Relaxed structures from a DFT study of Ru at the coincidence interface of Mo(110) with N-terminated WC-type TaN(0001)

They can include metastable forms and reference structures, such as a clean host or a free molecule. Learned potentials proposed many of the starting structures, and made any amorphous part.

A slab (Mo88N56RuTa42), relaxed in r2SCAN with the first 43 atoms held:
187
Lattice="0 7.7175 0 -13.6428 0 0 0 0 34.03" pbc="T T F"
Ta -7.311 0.34 13.397
Ta -13.247 1.516 13.412
Ta -2.503 2.002 13.376
Ta -5.38 2.527 13.371
Ta -8.296 3.112 13.43
Ta -0.578 4.255 13.393
Ta -3.467 4.739 13.373
Ta -6.343 5.292 13.394
Ta -12.262 6.477 13.447
Ta -1.54 6.986 13.381
Ta -4.421 7.488 13.366
Ta -10.272 0.92 13.471
Ta -11.268 3.704 13.487
Ta -9.288 5.874 13.455
N -6.949 1.996 14.668
N -7.91 4.771 14.691
N -5.987 6.945 14.685
N -8.869 7.511 14.684
N -12.034 0.483 14.808
N -1.248 0.929 14.797
N -4.09 1.382 14.767
N -9.873 2.564 14.752
N -13.005 3.226 14.801
N -2.207 3.646 14.785
N -5.044 4.138 14.751
N -0.305 5.943 14.792
N -3.147 6.373 14.777
N -10.993 5.407 14.867
Mo -2.553 1.939 16.229
Mo -5.4 2.187 16.242
Mo -0.736 4.326 16.245
Mo -3.5 4.634 16.224
Mo -1.613 6.983 16.233
Mo -4.436 7.294 16.222
Mo -13.432 1.659 16.27
Mo -9.119 4.539 16.331
Mo -6.352 4.677 16.347
Mo -12.505 6.724 16.314
Mo -10.798 1.793 16.408
Mo -8.129 2.03 16.39
Mo -9.86 7.12 16.394
Mo -7.203 7.239 16.376
Mo -11.783 4.179 16.456
N -1.133 0.95 6.516
N -4.057 1.506 6.497
N -6.985 2.057 6.526
N -12.828 3.148 6.546
N -2.107 3.709 6.506
N -5.033 4.264 6.503
N -7.959 4.81 6.542
N -0.159 5.908 6.531
N -3.081 6.467 6.499
N -6.009 7.019 6.512
N -11.855 0.389 6.556
N -9.906 2.596 6.564
N -10.88 5.35 6.565
N -8.933 7.561 6.554
Ta -2.457 2.038 7.529
Ta -5.388 2.59 7.528
Ta -3.433 4.795 7.524
Ta -6.365 5.344 7.542
Ta -1.483 6.996 7.541
Ta -4.41 7.551 7.521
Ta -7.344 0.38 7.556
Ta -10.271 0.921 7.597
Ta -13.181 1.476 7.572
Ta -8.321 3.133 7.576
Ta -11.241 3.676 7.599
Ta -0.509 4.236 7.556
Ta -9.297 5.885 7.591
Ta -12.211 6.433 7.587
N -1.173 0.915 9.124
N -4.109 1.458 9.103
N -7.05 2.009 9.132
N -2.151 3.668 9.113
N -5.091 4.213 9.109
N -8.025 4.767 9.149
N -0.197 5.879 9.139
N -3.129 6.421 9.105
N -6.071 6.968 9.118
N -11.9 0.366 9.166
N -9.968 2.568 9.173
N -12.867 3.125 9.156
N -10.934 5.325 9.175
N -8.999 7.525 9.162
Ta -7.361 0.352 10.521
Ta -13.203 1.473 10.535
Ta -2.483 2.011 10.493
Ta -5.409 2.554 10.493
Ta -8.336 3.112 10.542
Ta -0.533 4.226 10.519
Ta -3.458 4.762 10.489
Ta -6.385 5.311 10.509
Ta -1.508 6.977 10.504
Ta -4.433 7.515 10.486
Ta -10.284 0.916 10.566
Ta -11.256 3.676 10.572
Ta -9.31 5.872 10.558
Ta -12.229 6.434 10.555
N -4.101 1.441 11.929
N -2.164 3.663 11.944
N -5.073 4.197 11.937
N -3.132 6.407 11.933
N -6.044 6.954 11.939
N -11.914 0.385 12.007
N -1.191 0.92 11.956
N -7.022 2.002 11.95
N -9.959 2.572 12.016
N -12.885 3.145 11.994
N -8.001 4.765 11.974
N -10.94 5.336 12.027
N -0.217 5.893 11.973
N -8.981 7.523 11.99
Mo -0.848 0.584 18.501
Mo -6.305 0.712 18.495
Mo -3.579 0.69 18.473
Mo -1.769 3.197 18.497
Mo -7.243 3.28 18.495
Mo -4.484 3.28 18.481
Mo -13.589 5.701 18.544
Mo -8.168 5.827 18.524
Mo -2.668 5.807 18.48
Mo -5.4 5.855 18.481
Mo -11.803 0.55 18.594
Mo -9.062 0.659 18.606
Mo -12.711 3.114 18.619
Mo -9.975 3.192 18.621
Mo -10.879 5.728 18.611
Mo -2.694 1.947 20.732
Mo -5.421 1.977 20.745
Mo -6.317 4.55 20.744
Mo -3.608 4.535 20.726
Mo -4.512 7.119 20.745
Mo -1.797 7.085 20.745
Mo -13.618 1.919 20.772
Mo -10.868 1.918 20.815
Mo -8.13 1.938 20.786
Mo -11.788 4.481 20.817
Mo -9.031 4.498 20.797
Mo -0.89 4.507 20.765
Mo -12.706 7.059 20.784
Mo -9.955 7.058 20.794
Mo -7.221 7.096 20.765
Mo -11.792 0.637 23.001
Mo -9.046 0.639 22.992
Mo -3.624 0.643 22.982
Mo -0.89 0.642 22.988
Mo -6.345 0.657 23.009
Mo -12.706 3.209 22.999
Mo -9.946 3.2 23.033
Mo -7.226 3.235 23.002
Mo -4.519 3.224 22.971
Mo -1.805 3.218 22.967
Mo -13.622 5.787 22.987
Mo -10.873 5.783 23.008
Mo -8.142 5.79 23.013
Mo -5.425 5.795 22.981
Mo -2.707 5.796 22.974
Mo -13.624 1.937 25.222
Mo -10.89 1.918 25.234
Ru -8.154 1.918 25.229
Mo -5.423 1.945 25.22
Mo -2.699 1.927 25.216
Mo -11.789 4.512 25.237
Mo -6.33 4.481 25.244
Mo -3.625 4.526 25.22
Mo -0.885 4.501 25.207
Mo -7.218 7.031 25.232
Mo -12.703 7.071 25.239
Mo -9.956 7.108 25.223
Mo -4.534 7.072 25.235
Mo -1.795 7.078 25.225
Mo -9.053 4.499 25.26
Mo -11.786 0.606 27.348
Mo -6.403 0.729 27.288
Mo -3.605 0.705 27.297
Mo -0.867 0.682 27.346
Mo -9.95 3.151 27.307
Mo -4.502 3.189 27.314
Mo -1.801 3.24 27.344
Mo -12.716 3.256 27.34
Mo -8.248 5.787 27.326
Mo -2.626 5.783 27.327
Mo -9.081 0.59 27.383
Mo -7.207 3.15 27.355
Mo -10.857 5.772 27.359
Mo -0.016 5.804 27.357

A slab (Mo89N56RuTa42), relaxed in r2SCAN with the first 43 atoms held:
188
Lattice="0 7.7175 0 -13.6428 0 0 0 0 34.03" pbc="T T F"
Ta -7.311 0.34 13.397
Ta -13.247 1.516 13.412
Ta -2.503 2.002 13.376
Ta -5.38 2.527 13.371
Ta -8.296 3.112 13.43
Ta -0.578 4.255 13.393
Ta -3.467 4.739 13.373
Ta -6.343 5.292 13.394
Ta -12.262 6.477 13.447
Ta -1.54 6.986 13.381
Ta -4.421 7.488 13.366
Ta -10.272 0.92 13.471
Ta -11.268 3.704 13.487
Ta -9.288 5.874 13.455
N -6.949 1.996 14.668
N -7.91 4.771 14.691
N -5.987 6.945 14.685
N -8.869 7.511 14.684
N -12.034 0.483 14.808
N -1.248 0.929 14.797
N -4.09 1.382 14.767
N -9.873 2.564 14.752
N -13.005 3.226 14.801
N -2.207 3.646 14.785
N -5.044 4.138 14.751
N -0.305 5.943 14.792
N -3.147 6.373 14.777
N -10.993 5.407 14.867
Mo -2.553 1.939 16.229
Mo -5.4 2.187 16.242
Mo -0.736 4.326 16.245
Mo -3.5 4.634 16.224
Mo -1.613 6.983 16.233
Mo -4.436 7.294 16.222
Mo -13.432 1.659 16.27
Mo -9.119 4.539 16.331
Mo -6.352 4.677 16.347
Mo -12.505 6.724 16.314
Mo -10.798 1.793 16.408
Mo -8.129 2.03 16.39
Mo -9.86 7.12 16.394
Mo -7.203 7.239 16.376
Mo -11.783 4.179 16.456
Ru -4.726 5.901 5.524
N -5.056 4.216 6.423
N -3.086 6.457 6.431
N -6.05 7.007 6.443
N -1.167 0.954 6.495
N -4.068 1.474 6.465
N -7.005 2.058 6.489
N -12.86 3.136 6.544
N -2.149 3.707 6.49
N -7.958 4.796 6.531
N -0.181 5.878 6.513
N -8.958 7.527 6.53
N -11.851 0.39 6.562
N -9.943 2.608 6.563
N -10.9 5.336 6.564
Ta -2.486 2.03 7.483
Ta -5.393 2.53 7.513
Ta -0.54 4.232 7.53
Ta -1.46 7.005 7.544
Ta -7.365 0.411 7.565
Ta -10.243 0.922 7.591
Ta -13.195 1.442 7.579
Ta -8.318 3.113 7.565
Ta -11.266 3.673 7.584
Ta -3.439 4.789 7.613
Ta -6.376 5.33 7.614
Ta -9.289 5.879 7.562
Ta -12.238 6.444 7.586
Ta -4.444 7.558 7.622
N -1.167 0.901 9.124
N -4.116 1.467 9.117
N -7.046 2.001 9.132
N -12.865 3.121 9.148
N -2.147 3.671 9.117
N -5.081 4.228 9.1
N -8.023 4.765 9.141
N -0.2 5.888 9.136
N -3.139 6.422 9.105
N -6.058 6.968 9.114
N -11.907 0.363 9.166
N -9.964 2.563 9.172
N -10.936 5.325 9.166
N -8.991 7.532 9.155
Ta -7.36 0.351 10.52
Ta -13.203 1.472 10.535
Ta -2.48 2.011 10.486
Ta -5.41 2.558 10.49
Ta -8.337 3.111 10.539
Ta -0.531 4.226 10.513
Ta -3.455 4.761 10.501
Ta -6.387 5.311 10.516
Ta -1.508 6.977 10.503
Ta -4.432 7.519 10.501
Ta -10.286 0.914 10.563
Ta -11.256 3.674 10.567
Ta -9.312 5.872 10.551
Ta -12.229 6.432 10.553
N -4.1 1.447 11.93
N -7.023 2.002 11.948
N -2.161 3.661 11.944
N -5.074 4.197 11.938
N -3.131 6.408 11.937
N -6.045 6.954 11.941
N -11.915 0.384 12.006
N -1.192 0.92 11.954
N -9.959 2.571 12.013
N -12.885 3.146 11.993
N -8.004 4.765 11.972
N -10.939 5.334 12.024
N -0.218 5.892 11.972
N -8.983 7.521 11.986
Mo -0.847 0.585 18.5
Mo -6.306 0.711 18.495
Mo -3.576 0.686 18.474
Mo -1.767 3.198 18.495
Mo -7.241 3.281 18.494
Mo -4.484 3.278 18.481
Mo -13.59 5.702 18.544
Mo -8.166 5.826 18.525
Mo -2.666 5.804 18.478
Mo -5.401 5.853 18.477
Mo -11.803 0.55 18.596
Mo -9.062 0.659 18.605
Mo -12.707 3.112 18.619
Mo -9.974 3.193 18.625
Mo -10.879 5.727 18.612
Mo -5.418 1.979 20.74
Mo -2.69 1.951 20.735
Mo -3.603 4.538 20.729
Mo -4.502 7.118 20.733
Mo -1.788 7.084 20.745
Mo -13.618 1.921 20.777
Mo -10.87 1.915 20.819
Mo -8.13 1.938 20.788
Mo -11.798 4.484 20.811
Mo -9.037 4.498 20.796
Mo -6.319 4.544 20.76
Mo -0.883 4.508 20.762
Mo -12.703 7.061 20.787
Mo -9.955 7.06 20.802
Mo -7.218 7.098 20.769
Mo -11.795 0.638 23.009
Mo -3.607 0.643 22.954
Mo -0.883 0.642 22.985
Mo -9.047 0.653 23.005
Mo -6.324 0.652 22.98
Mo -12.704 3.212 23.009
Mo -9.968 3.219 23.009
Mo -7.223 3.238 23.01
Mo -4.51 3.215 22.973
Mo -1.801 3.218 22.983
Mo -13.621 5.787 22.999
Mo -10.87 5.788 23.018
Mo -8.141 5.803 23.014
Mo -5.429 5.783 22.982
Mo -2.697 5.79 22.965
Mo -13.614 1.933 25.246
Mo -8.15 1.919 25.18
Mo -5.438 1.949 25.213
Mo -2.695 1.949 25.199
Mo -11.791 4.498 25.25
Mo -3.627 4.534 25.223
Mo -0.882 4.508 25.235
Mo -9.968 7.056 25.23
Mo -7.201 7.064 25.235
Mo -4.499 7.087 25.157
Mo -1.799 7.1 25.241
Mo -10.868 1.904 25.264
Mo -9.03 4.474 25.253
Mo -6.321 4.506 25.268
Mo -12.705 7.071 25.251
Mo -3.691 0.703 27.341
Mo -9.96 3.147 27.328
Mo -1.817 3.228 27.341
Mo -4.417 3.282 27.314
Mo -8.255 5.697 27.336
Mo -2.721 5.851 27.312
Mo -11.789 0.61 27.365
Mo -8.984 0.558 27.36
Mo -0.894 0.673 27.356
Mo -12.677 3.23 27.362
Mo -10.867 5.769 27.355
Mo -0.008 5.774 27.358
Mo -6.757 1.765 27.52
Mo -5.884 7.163 27.527

A slab (Mo88N56RuTa42), relaxed in r2SCAN with the first 43 atoms held:
187
Lattice="0 7.7175 0 -13.6428 0 0 0 0 34.03" pbc="T T F"
Ta -7.311 0.34 13.397
Ta -13.247 1.516 13.412
Ta -2.503 2.002 13.376
Ta -5.38 2.527 13.371
Ta -8.296 3.112 13.43
Ta -0.578 4.255 13.393
Ta -3.467 4.739 13.373
Ta -6.343 5.292 13.394
Ta -12.262 6.477 13.447
Ta -1.54 6.986 13.381
Ta -4.421 7.488 13.366
Ta -10.272 0.92 13.471
Ta -11.268 3.704 13.487
Ta -9.288 5.874 13.455
N -6.949 1.996 14.668
N -7.91 4.771 14.691
N -5.987 6.945 14.685
N -8.869 7.511 14.684
N -12.034 0.483 14.808
N -1.248 0.929 14.797
N -4.09 1.382 14.767
N -9.873 2.564 14.752
N -13.005 3.226 14.801
N -2.207 3.646 14.785
N -5.044 4.138 14.751
N -0.305 5.943 14.792
N -3.147 6.373 14.777
N -10.993 5.407 14.867
Mo -2.553 1.939 16.229
Mo -5.4 2.187 16.242
Mo -0.736 4.326 16.245
Mo -3.5 4.634 16.224
Mo -1.613 6.983 16.233
Mo -4.436 7.294 16.222
Mo -13.432 1.659 16.27
Mo -9.119 4.539 16.331
Mo -6.352 4.677 16.347
Mo -12.505 6.724 16.314
Mo -10.798 1.793 16.408
Mo -8.129 2.03 16.39
Mo -9.86 7.12 16.394
Mo -7.203 7.239 16.376
Mo -11.783 4.179 16.456
N -1.131 0.95 6.517
N -4.056 1.506 6.498
N -6.983 2.056 6.526
N -12.826 3.148 6.546
N -2.105 3.709 6.506
N -5.031 4.263 6.503
N -7.957 4.809 6.542
N -0.158 5.908 6.531
N -3.08 6.466 6.499
N -6.007 7.019 6.512
N -11.853 0.388 6.557
N -9.905 2.596 6.564
N -10.879 5.349 6.565
N -8.932 7.561 6.554
Ta -2.457 2.037 7.529
Ta -5.387 2.59 7.528
Ta -3.433 4.795 7.524
Ta -6.365 5.345 7.542
Ta -1.482 6.996 7.541
Ta -4.41 7.552 7.521
Ta -7.344 0.38 7.556
Ta -10.271 0.921 7.597
Ta -13.181 1.476 7.572
Ta -8.321 3.133 7.576
Ta -11.241 3.676 7.599
Ta -0.509 4.236 7.557
Ta -9.297 5.885 7.591
Ta -12.211 6.433 7.587
N -1.173 0.915 9.124
N -4.11 1.458 9.104
N -7.05 2.009 9.132
N -2.151 3.668 9.113
N -5.091 4.213 9.109
N -8.026 4.768 9.15
N -0.197 5.879 9.139
N -3.129 6.421 9.105
N -6.071 6.968 9.118
N -11.9 0.367 9.166
N -9.968 2.568 9.173
N -12.867 3.125 9.156
N -10.934 5.325 9.175
N -8.999 7.526 9.162
Ta -7.361 0.352 10.521
Ta -13.203 1.473 10.536
Ta -2.483 2.011 10.493
Ta -5.409 2.554 10.493
Ta -8.336 3.112 10.542
Ta -0.534 4.226 10.519
Ta -3.458 4.762 10.489
Ta -6.385 5.311 10.509
Ta -1.508 6.977 10.504
Ta -4.433 7.515 10.487
Ta -10.284 0.916 10.566
Ta -11.256 3.676 10.572
Ta -9.31 5.872 10.558
Ta -12.229 6.434 10.555
N -4.101 1.441 11.929
N -2.164 3.663 11.943
N -5.073 4.197 11.937
N -3.132 6.407 11.933
N -6.044 6.954 11.939
N -11.914 0.385 12.007
N -1.191 0.92 11.956
N -7.023 2.002 11.95
N -9.959 2.572 12.016
N -12.886 3.145 11.994
N -8.001 4.765 11.974
N -10.94 5.336 12.027
N -0.218 5.894 11.973
N -8.981 7.523 11.99
Mo -0.845 0.589 18.498
Mo -6.305 0.714 18.495
Mo -3.574 0.689 18.474
Mo -1.767 3.201 18.496
Mo -7.239 3.284 18.495
Mo -4.482 3.281 18.479
Mo -13.588 5.705 18.544
Mo -8.164 5.828 18.525
Mo -2.664 5.808 18.477
Mo -5.399 5.856 18.478
Mo -11.801 0.552 18.596
Mo -9.059 0.663 18.607
Mo -12.704 3.114 18.62
Mo -9.972 3.196 18.626
Mo -10.875 5.731 18.611
Mo -5.414 1.988 20.74
Mo -2.684 1.958 20.73
Mo -3.6 4.545 20.732
Mo -4.498 7.125 20.731
Mo -1.784 7.089 20.744
Mo -13.614 1.927 20.777
Mo -10.863 1.923 20.82
Mo -8.125 1.944 20.79
Mo -11.793 4.489 20.811
Mo -9.031 4.505 20.798
Mo -0.877 4.516 20.758
Mo -6.316 4.552 20.759
Mo -12.697 7.069 20.785
Mo -9.95 7.066 20.803
Mo -7.212 7.105 20.771
Mo -11.788 0.65 23.009
Mo -9.036 0.66 23.009
Mo -6.314 0.658 22.983
Mo -3.602 0.654 22.952
Mo -0.874 0.657 22.979
Mo -12.7 3.225 23.009
Mo -9.961 3.228 23.011
Mo -7.216 3.247 23.014
Mo -4.507 3.222 22.963
Mo -1.797 3.23 22.981
Mo -13.613 5.795 22.996
Mo -10.862 5.798 23.017
Mo -8.134 5.813 23.014
Mo -5.423 5.794 22.988
Mo -2.69 5.799 22.968
Mo -13.613 1.945 25.25
Mo -8.139 1.931 25.188
Mo -5.422 1.971 25.223
Mo -2.692 1.959 25.206
Mo -11.785 4.507 25.249
Mo -3.627 4.534 25.217
Mo -0.879 4.527 25.237
Mo -12.697 7.078 25.247
Mo -9.962 7.07 25.23
Mo -7.185 7.079 25.249
Mo -4.47 7.102 25.159
Mo -1.779 7.124 25.212
Mo -10.862 1.915 25.263
Mo -9.023 4.49 25.254
Mo -6.309 4.519 25.262
Ru -2.743 5.896 27.237
Mo -3.696 0.723 27.347
Mo -0.893 0.659 27.338
Mo -9.953 3.153 27.329
Mo -1.812 3.225 27.337
Mo -4.361 3.341 27.323
Mo -8.265 5.725 27.338
Mo -13.636 5.764 27.345
Mo -11.798 0.616 27.361
Mo -8.973 0.582 27.358
Mo -12.685 3.241 27.36
Mo -10.861 5.769 27.363
Mo -6.705 1.755 27.514
Mo -5.865 7.139 27.524

A slab (Mo89N56RuTa42, net moment 0.8 μB), relaxed in r2SCAN with the first 43 atoms held:
188
Lattice="0 7.7175 0 -13.6428 0 0 0 0 34.03" pbc="T T F"
Ta -7.311 0.34 13.397
Ta -13.247 1.516 13.412
Ta -2.503 2.002 13.376
Ta -5.38 2.527 13.371
Ta -8.296 3.112 13.43
Ta -0.578 4.255 13.393
Ta -3.467 4.739 13.373
Ta -6.343 5.292 13.394
Ta -12.262 6.477 13.447
Ta -1.54 6.986 13.381
Ta -4.421 7.488 13.366
Ta -10.272 0.92 13.471
Ta -11.268 3.704 13.487
Ta -9.288 5.874 13.455
N -6.949 1.996 14.668
N -7.91 4.771 14.691
N -5.987 6.945 14.685
N -8.869 7.511 14.684
N -12.034 0.483 14.808
N -1.248 0.929 14.797
N -4.09 1.382 14.767
N -9.873 2.564 14.752
N -13.005 3.226 14.801
N -2.207 3.646 14.785
N -5.044 4.138 14.751
N -0.305 5.943 14.792
N -3.147 6.373 14.777
N -10.993 5.407 14.867
Mo -2.553 1.939 16.229
Mo -5.4 2.187 16.242
Mo -0.736 4.326 16.245
Mo -3.5 4.634 16.224
Mo -1.613 6.983 16.233
Mo -4.436 7.294 16.222
Mo -13.432 1.659 16.27
Mo -9.119 4.539 16.331
Mo -6.352 4.677 16.347
Mo -12.505 6.724 16.314
Mo -10.798 1.793 16.408
Mo -8.129 2.03 16.39
Mo -9.86 7.12 16.394
Mo -7.203 7.239 16.376
Mo -11.783 4.179 16.456
Ru -11.531 2.045 5.535
N -11.875 0.358 6.474
N -1.155 0.95 6.505
N -4.089 1.507 6.497
N -7.006 2.028 6.509
N -9.896 2.604 6.481
N -12.868 3.15 6.469
N -2.135 3.694 6.484
N -5.026 4.27 6.513
N -7.989 4.823 6.525
N -10.893 5.338 6.531
N -0.173 5.911 6.5
N -3.114 6.489 6.501
N -6.03 7.008 6.51
N -8.964 7.563 6.536
Ta -7.367 0.381 7.52
Ta -2.442 2.039 7.491
Ta -5.416 2.611 7.533
Ta -3.403 4.806 7.524
Ta -9.323 5.884 7.541
Ta -1.458 6.978 7.531
Ta -4.424 7.558 7.504
Ta -13.188 1.465 7.647
Ta -8.302 3.143 7.587
Ta -0.518 4.253 7.576
Ta -6.382 5.317 7.552
Ta -12.213 6.399 7.579
Ta -10.27 0.923 7.675
Ta -11.261 3.687 7.681
N -1.165 0.913 9.126
N -4.111 1.455 9.094
N -7.049 2.021 9.128
N -2.139 3.674 9.108
N -5.093 4.211 9.115
N -8.017 4.759 9.146
N -0.193 5.874 9.14
N -3.124 6.415 9.107
N -6.073 6.964 9.108
N -11.896 0.379 9.158
N -9.973 2.569 9.169
N -12.861 3.121 9.154
N -10.939 5.33 9.182
N -9 7.533 9.165
Ta -7.358 0.353 10.513
Ta -13.205 1.472 10.545
Ta -2.485 2.01 10.485
Ta -5.408 2.553 10.493
Ta -8.335 3.113 10.541
Ta -0.534 4.225 10.52
Ta -3.46 4.761 10.488
Ta -6.385 5.312 10.51
Ta -1.51 6.976 10.502
Ta -4.433 7.514 10.481
Ta -10.282 0.916 10.575
Ta -11.255 3.679 10.582
Ta -9.307 5.873 10.55
Ta -12.23 6.437 10.552
N -4.1 1.44 11.927
N -7.022 2.001 11.948
N -2.165 3.661 11.941
N -5.074 4.196 11.938
N -3.133 6.407 11.931
N -6.044 6.955 11.937
N -11.914 0.385 12.009
N -1.195 0.919 11.955
N -9.958 2.573 12.019
N -12.886 3.146 11.997
N -8.002 4.766 11.972
N -10.939 5.339 12.027
N -0.218 5.894 11.971
N -8.979 7.521 11.989
Mo -0.846 0.586 18.5
Mo -6.304 0.713 18.494
Mo -3.574 0.688 18.474
Mo -1.766 3.199 18.495
Mo -7.239 3.283 18.494
Mo -4.483 3.28 18.48
Mo -13.589 5.704 18.544
Mo -8.164 5.828 18.525
Mo -2.664 5.805 18.477
Mo -5.399 5.855 18.477
Mo -11.802 0.552 18.596
Mo -9.06 0.662 18.605
Mo -12.705 3.113 18.619
Mo -9.973 3.196 18.625
Mo -10.877 5.729 18.611
Mo -5.414 1.983 20.74
Mo -2.686 1.955 20.735
Mo -3.6 4.542 20.729
Mo -4.499 7.122 20.733
Mo -1.784 7.087 20.745
Mo -13.615 1.925 20.777
Mo -10.866 1.919 20.818
Mo -8.126 1.942 20.788
Mo -11.795 4.488 20.81
Mo -9.033 4.502 20.796
Mo -6.316 4.548 20.759
Mo -0.879 4.512 20.762
Mo -12.699 7.065 20.787
Mo -9.951 7.064 20.801
Mo -7.214 7.102 20.768
Mo -11.79 0.644 23.009
Mo -3.602 0.649 22.954
Mo -0.878 0.648 22.985
Mo -9.041 0.659 23.005
Mo -6.318 0.657 22.98
Mo -12.699 3.218 23.008
Mo -9.963 3.225 23.009
Mo -7.218 3.244 23.009
Mo -4.505 3.221 22.973
Mo -1.796 3.224 22.983
Mo -13.616 5.793 22.999
Mo -10.865 5.794 23.018
Mo -8.136 5.809 23.014
Mo -5.424 5.789 22.982
Mo -2.692 5.796 22.965
Mo -13.608 1.941 25.245
Mo -8.143 1.926 25.179
Mo -5.431 1.956 25.212
Mo -2.689 1.956 25.199
Mo -11.785 4.505 25.249
Mo -3.621 4.542 25.223
Mo -0.875 4.516 25.234
Mo -9.962 7.063 25.229
Mo -7.194 7.072 25.235
Mo -4.492 7.094 25.156
Mo -1.792 7.107 25.241
Mo -10.861 1.912 25.264
Mo -9.024 4.482 25.252
Mo -6.314 4.511 25.267
Mo -12.698 7.079 25.25
Mo -3.682 0.712 27.34
Mo -9.951 3.154 27.326
Mo -1.809 3.237 27.341
Mo -4.408 3.292 27.314
Mo -8.246 5.708 27.335
Mo -2.712 5.86 27.312
Mo -11.781 0.617 27.364
Mo -8.976 0.565 27.36
Mo -0.887 0.682 27.356
Mo -12.669 3.238 27.361
Mo -10.859 5.777 27.354
Mo 0.001 5.782 27.357
Mo -6.751 1.777 27.519
Mo -5.878 7.175 27.527
